Simulation summary

Na3CrCl6 (P-31c); PBEsol+DMFT at 600 K; magnetic ions' share of the states at the poorer edge of that gap: 68 %